First-principles data

CuMgSb [P6₃mc] was studied in PBEsol, where its single-crystal elastic constant C33 equals 128.0 GPa, its single-crystal elastic constant C44 equals 33.47 GPa, its Voigt-Reuss-Hill Poisson ratio ν_VRH equals 0.298, its longitudinal sound velocity vl (polycrystalline) equals 4.423 km s⁻¹, its polycrystalline shear wave velocity equals 2.374 km s⁻¹ and its θD^el equals 294.7 K. Within HSE12s, the Cl₆CsSnY(11-20) surface [P312] (7.2 Å thick film) is found to have a calculated minimum direct band gap of 4.934 eV. The neutral aluminum vacancy (VAl) (next to 6 Al, 2 Ni and 4 Ti) in Al₇NiTi₄ [Immm] (supercell size: 36 atoms) was studied in r2SCAN, where its average outward breathing displacement of the defect's nearest neighbours equals -0.016 Å and its max. displacement of host atoms equals 0.140 Å. Within vdW-DF-C09, Ca₂O₄Pt [Pbam] (remark: doubtful: it includes the strain energy of another functional's geometry) is found to have a ΔHf of -2.34 eV atom⁻¹. AsFrLi₂ [Pmmn] was studied in HSE06, where its calculated E_gap equals 0.94 eV. the NbV₅W₄(110) surface [P4/mmm] (8.6 Å thick film) was studied in LDA, where its work function equals 4.95 eV. the Al₃Co(100) surface [P4₂/mnm] (15.5 Å thick film) was studied in HSE06, where its work function equals 4.38 eV. Neutral oxygen in an interstitial position (Oᵢ) in AlMo₂W [P4₂/mmc] (relative to the pure elements, supercell of 32 atoms) was studied in PBEsol, where its E_f equals 0.19 eV. the Ag₂LaSi₂(100) surface [I4/mmm] (4.3 Å thick film) was studied in r2SCAN, where its mean nearest-neighbor separation equals 2.580 Å, its slab thickness between the outermost nuclei equals 2.145 Å and its closest atom–atom distance equals 2.362 Å. the CoNi₂(0001) surface [P-3m1] (6.0 Å thick film) was studied in rVV10 (remark: doubtful: it includes the strain energy of another functional's geometry), where its E_surf equals 2.00 J/m2. Within HSE06, MoNb₈V₂ [C2/m] (remark: doubtful: it includes the strain energy of another functional's geometry) is found to have a ΔHf of 0.01 eV atom⁻¹. Within vdW-DF3-opt1, the (11-20) surface of Ba2IrNiZn6 [R-3m] (13.2 Å film) (remark: doubtful: it includes the strain energy of another functional's geometry) is found to have an E_surf of 1.06 J/m2.